Calculated properties

Crystal  Space group  Case  Functional  Remark  Result
Ba3NF3  P21/m  N self-interstitial  DFT-HSE06  further charges may be stable  (-/0) acceptor level above the valence band 1.82 eV; (-/0) acceptor level below the conduction band 0.45 eV
Ba4In2Te2Se5  P4/mbm  vacant In site  DFT-HSE06  -  (+/3+) transition level above the valence band 0.21 eV; (+/3+) transition level below the conduction band 2.45 eV; (-/+) transition level above the valence band 0.94 eV; (-/+) transition level below the conduction band 1.72 eV; (3-/-) transition level above the valence band 1.51 eV; (3-/-) transition level below the conduction band 1.15 eV
Cd4BeS5  I-4  interstitial S  DFT-HSE06  -  (+/2+) double donor level above the valence band 0.56 eV; (+/2+) double donor level below the conduction band 2.04 eV; (0/+) donor level above the valence band 0.84 eV; (0/+) donor level below the conduction band 1.76 eV
Tm3B5O12  Pmna  O vacancy, site 4h at 0 0.24 0.93  r²SCAN with HSE06 band edges  further charges may be stable; 4f levels left out  (0/2+) transition level above the valence band 4.26 eV; (0/2+) transition level below the conduction band 2.91 eV; (-/0) acceptor level above the valence band 6.98 eV; (-/0) acceptor level below the conduction band 0.19 eV
tetragonal strontium tungsten oxide  -  Cl-for-O substitution  r²SCAN with HSE06 band edges  -  (0/+) donor level above the valence band 3.97 eV; (0/+) donor level below the conduction band 2.07 eV
Al4GeO8  C2/m  H interstitial  DD-RSH-CAM  -  (-/+) transition level above the valence band 6.03 eV; (-/+) transition level below the conduction band 2.11 eV
BaGa2Ge2O8  P21/c  Ba vacancy  r²SCAN with HSE06 band edges  -  (2-/-) double acceptor level above the valence band 2.29 eV; (2-/-) double acceptor level below the conduction band 3.03 eV
InNbO4  P2/c  W on Nb's site  DFT-HSE06  -  (0/+) donor level above the valence band 3.90 eV; (0/+) donor level below the conduction band 0.97 eV; (-/0) acceptor level above the valence band 4.47 eV; (-/0) acceptor level below the conduction band 0.40 eV; (2-/-) double acceptor level above the valence band 4.74 eV; (2-/-) double acceptor level below the conduction band 0.13 eV